DFT results

Li2MgI4 [I-42m] / r²SCAN+rVV10 / ΔE_f: -1.27 eV per atom